DFT results

compound & symmetry & case & method & remark & result \\
\hline
M'-type YTaO$_{4}$ & - & - & r²SCAN & - & clamped-ion dielectric permittivity ε(∞) 4.30; lowest Γ-point optical vibrational wavenumber 119 1/cm; wavenumber of the highest vibrational mode at the Brillouin zone center with TO–LO splitting 828 1/cm \\
CsRuIrAs$_{2}$ & I$\bar{4}$m2, #119 & - & r²SCAN & - & ΔH$_{f}$ -0.58 eV/atom \\
LiGa3As2Te2 & F-43m & - & HSE & - & calculated smallest direct band-gap energy E$_{g}$,dir 1.24 eV \\
RuO2 & Pnma & - & r2SCAN+rVV10 & - & shear elastic modulus 55 GPa; elastic modulus (E) 142 GPa \\
Ba$_{7}$Sr$_{6}$Hg(O$_{2}$)$_{14}$ & P$\bar{1}$, #2 & - & r²SCAN & - & energy relative to the most stable decomposition products 48 meV per atom \\
CaCoO(AsO$_{4}$) & C2/c, #15 & - & HSE & - & calculated smallest direct band-gap energy E$_{g}$,dir 3.17 eV \\
CsNi$_{3}$Ge$_{2}$Si$_{2}$ & R$\bar{3}$m, #166 & without spin polarization & r2SCAN+rVV10 & - & calculated energy band gap 0.00 eV \\
gersdorffite-P213 (NiAsS) & - & - & r²SCAN & the magnetic order is undecided & magnetization M 0.19 μ_B/atom \\
Ca$_{10}$Al$_{3}$Ti$_{4}$Ta$_{3}$Si$_{10}$O$_{50}$ & P$\bar{1}$, #2 & - & r²SCAN & - & incompressibility 133 GPa \\
Rh$_{5}$AgSn$_{2}$ & I4$_{1}$/amd, #141 & (102) slab & PET-MAD, on structures that it relaxed and DFT didn't & on (102), O next to Rh and Sn, H to Rh & co-adsorption energy of neighbouring H$_{2}$O fragments from a machine-learning interatomic potential at its own optimised geometries -0.39 eV \\
La$_{2}$HfO$_{5}$ & Pnma, #62 & - & HSE & - & calculated smallest direct band-gap energy E$_{g}$,dir 5.63 eV; density 6.82 g/cm³; energy relative to the most stable decomposition products 25 meV per atom \\
Hf$_{2}$Mn$_{4}$Si$_{5}$ & Ibam, #72 & - & r²SCAN & - & volume 13.9 Å^3/atom \\
La$_{3}$Mg$_{3}$Ni$_{2}$Cu & P$\bar{6}$2m, #189 & (30$\bar{3}$1) slab, without spin polarization & r²SCAN & - & surface formation energy 0.97 J m-2 \\
CaAg2GeSe4 & I-42m & - & r²SCAN & - & magnetization M 0.00 μ_B/atom \\
NaCa3Mn8O16 & Pm & - & r2SCAN+U & - & shear elastic modulus 75 GPa; elastic modulus (E) 191 GPa \\
CuAu-I InAlAs$_{2}$ & - & (001) slab & r²SCAN & - & surface formation energy 0.90 J m-2 \\
Cu$_{2}$Ga$_{2}$W$_{3}$MoO$_{16}$ & P1, #1 & - & HSEsol & - & calculated energy band gap 1.76 eV \\
AlTe & C2/m, #12 & Sb replacing Te (Sb$_{Te}$) & the study of a defect in HSE06 (with r2SCAN+rVV10's lattice and size correction) & - & HSE06 donor ionization energy 2.16 eV; HSE06 defect acceptor level above the VBM 0.60 eV; HSE06-calculated depth ΔE of the deepest defect level from the closer of E$_{c}$ and E$_{v}$ 0.60 eV \\
Mg$_{12}$CdZn$_{2}$TcTe$_{16}$ & I$\bar{4}$2m, #121 & - & HSE & - & calculated energy band gap 2.40 eV \\
FeRh & P4/nmm, #129 & (101) slab & r²SCAN & - & surface formation energy 2.35 J m-2 \\
Ca$_{6}$Cu$_{6}$BiSbP$_{4}$ & Amm2, #38 & - & r2SCANh & - & magnetization M 0.00 μ_B/atom \\
Sr$_{3}$SnTe$_{4}$ & Cmmm, #65 & - & HSE & - & ΔH$_{f}$ -1.50 eV/atom \\
RhPO$_{4}$ & Imma, #74 & - & r²SCAN & - & shear elastic modulus 73 GPa; elastic modulus (E) 183 GPa \\
SrSc$_{6}$Hf$_{7}$N$_{14}$ & R$\bar{3}$, #148 & - & r²SCAN & - & magnetization M 0.00 μ_B/atom \\